Simulation summary

Calculations on Cs$_{2}$HfS$_{4}$Zn in Fddd, no. 70 with r2SCAN meta-GGA yield a formation energy per atom of -1.5 eV per atom. With r2SCAN meta-GGA, we obtain for As$_{3}$CsSi$_{21}$ in P$\bar{3}$1m, no. 162 an area-averaged γ of the equilibrium crystal shape (ECS) of 0.36 J m-2, a Wulff area fraction of the main facet family of 77 %, a flatness of the minimum-surface-energy crystal shape of 6.24, an elongation of the crystal's equilibrium form of 1, an ECS sphericity of 0.55 and a nanoparticle formation energy (size 5 nm) of 0.056 eV per atom. Calculations on AlB2-type CrB2 in P6/mmm with DFT (PBEsol) yield a magnetic moment per atom of 0.0 μB/atom. Calculations on AlMg$_{5}$SbTe$_{7}$Zn$_{2}$ in Pmm2, no. 25 with r2SCAN+rVV10 yield a volume per atom of 31 Å3/atom. Calculations on NaB6 in P6/mmm with r2SCAN meta-GGA yield a formation energy per atom of 0.1 eV per atom. With RPBE, we obtain for the (0001) surface of CdCl2-type NiI2 in R-3m a ΔE_O (RPBE) of 3.05 eV. Calculations on the Ir$_{3}$Si(101) surface in I4/mcm, no. 140 with r2SCAN meta-GGA (remark: on (101), next to Ir) yield a r2SCAN H$_{2}$O(g) dissociative chemisorption barrier of 0.16 eV, a r2SCAN H$_{2}$O* dissociation barrier of 0.80 eV, a transition-state energy E$_{TS}$ for dissociative adsorption of H$_{2}$O (r²SCAN) of 0.16 eV and a DFT-r2SCAN energy of side-by-side H$_{2}$O dissociation products of -0.50 eV. With r2SCAN meta-GGA, we obtain for O$_{5}$RuTa in P2/m, no. 10 a magnetic moment per atom of 0.0 μB/atom. With HSE06 hybrid DFT, we obtain for Au$_{2}$MgO$_{4}$Sn in Pnnm, no. 58 a magnetic moment per atom of 0.0 μB/atom. With r2SCAN meta-GGA, we obtain for Al$_{2}$CS in Pna2$_{1}$, no. 33 a magnetic moment per atom of 0.0 μB/atom. Calculations on Mo$_{2}$O$_{14}$Ta$_{2}$W in C2/m, no. 12 with r2SCAN meta-GGA yield an electronic contribution to the dielectric constant from r2SCAN of 4.82. Calculations on the wurtz-kesterite Cu$_{2}$GeO$_{4}$Zn(001) surface with r2SCAN meta-GGA (remark: may be polar) yield a surface energy γ of 0.7 J m-2.